When IrTe2 (space group P-3m1) is calculated with rVV10, the density of states at the Fermi level is 0.670 states/eV per atom and the mean Fermi velocity is 5.200 10⁵ m/s. Measurements on MnS (α, Fm-3m) find an ordered moment of 5 μB (for Mn, low temperature, neutron diffraction). We ran WC on MnS (space group P6₃/mmc) and found that its density of states at the Fermi level is 0.033 states/eV per atom and its largest spin moment on one atom is 3.849 μB. We ran r2SCAN+rVV10 on SnReS2Se2 (space group P3m1) and found that its density of states at the Fermi level is 0.392 states/eV per atom. We ran DFT (PBEsol) on NbRuO₄ (space group Cmmm) and found that its density of states at the Fermi level is 0.690 states/eV per atom and its spin polarisation near the Fermi level is -16.30 %. We ran revPBE on Pb2SnNbO6 (space group P4/mmm) (at 9 GPa) and found that its density of states at the Fermi level is 0.395 states/eV per atom. When PtAsCu6 (space group Fm-3m) (on the lattice of PdPtCu6) is calculated with DFT (PBE), the density of states at the Fermi level is 0.378 states/eV per atom. We ran DFT (PBEsol) on NaScBi2As2 (space group Pmm2) (remark: doubtful) and found that its density of states at the Fermi level is 0.418 states/eV per atom. We ran DFT (PBEsol) on ZrCo₂Si₂ (space group I4/mmm) (biaxial ε∥ = -3%, (001) plane) and found that its density of states at the Fermi level is 0.440 states/eV per atom, its energy relative to the unstrained cell is 29.61 meV/atom and its mean in-plane stress, positive in tension is -12.67 GPa.